| formula | symmetry | system | method | remark | result |
|---|---|---|---|---|---|
| CuIn3Sr | I4mm | (100) slab, t_film = 4.5 Å | r²SCAN | - | electronic density of states near the Fermi level (within about 0.2 eV) 0.780 states/eV per atom |
| As4Ni3PdZr3 | Pm | neutral v_As (next to 2 Ni, 2 Pd and 3 Zr), supercell size: 33 atoms, reference: pure elements | TM | doubtful: it includes the strain energy of another functional's geometry | energy of formation 3.53 eV |
| In5O9Y | Cm | - | GGA-PBEsol | - | calculated bandgap 1.22 eV |
| AsFe2NbPZr | Pmn21 | - | HSE | doubtful: it includes the strain energy of another functional's geometry | formation energy from the elements -0.46 eV/atom |
| Zr5Ga2C3 | C2/m | - | r²SCAN+SOC | - | electronic density of states near the Fermi level (within about 0.4 eV) 0.295 states/eV per atom |
| BrCoSe | Pmmn | 2D form, 2-layer slab | DFT-LDA | - | electronic density of states near the Fermi level (within about 0.2 eV) 0.430 states/eV per atom; largest on-site spin moment 0.000 Bohr magnetons |
| GeHgSr2 | Fm-3m | (110) slab, t_film = 5.5 Å | HSE | - | electron affinity χ 2.68 eV |
| MgCdZn2O4 | R3m | neutral Cd vacancy, 32-atom cell, from the pure elements | r²SCAN | - | energy of formation 4.84 eV |